CsP (space group #19) by HSE06 -> calculated band-gap energy 1.5 eV
SrCoF5 (space group C2/c) by r²SCAN+U -> band gap pressure coefficient -2.0 meV/GPa, calculated derivative of the band gap with respect to ln V 0.12 eV, calculated derivative of the smallest direct gap with respect to ln V 0.16 eV, d(log moment)/d(log volume) 0.02, bulk modulus under hydrostatic loading 62.8 GPa
Ba₂KAsO (space group #123) by HSE06 -> calculated band-gap energy 1.0 eV
PbZnCa (space group #194) by r²SCAN -> spectral position of the reflectivity minimum 440 nm, reflectivity at the dip 46 %